Calculated properties

We ran PBEsol on the In4SnTe5(001) surface (I4/mmm) (film 15.5 angstroms in thickness) and found that its calculated energy gap is 0.00 eV.

We ran rVV10 on Se replacing S (site 2 of 3) in HfSnS3Te (P3m1) (1 in every 12 substituted) (remark: doubtful) and found that its electronic DOS in a window of about ±0.4 eV centered on the Fermi energy is 0.382 states/eV per atom.